Within LC-ωPBE, a C dangling bond (backed by three Si) near the interface of SiO2 on 4H-SiC(1-100) (0.2 Å into the 4H-SiC from interface 1, total charge 0, reaction: C• + H2 → C-H + H) (remark: one path at one site in one model; the same calculation in HSE06 missed its lab check) is found to have an E$_{IS}$ relative to neutral DB + H$_2$(g) of 0.05 eV, an apparent reaction barrier measured from the isolated neutral dangling bond and gaseous H$_2$ of 0.63 eV, an energy change from the isolated neutral dangling bond and gaseous H$_2$ to the final state of -0.02 eV and a reaction energy at infinite separation of reactants and products of -0.05 eV.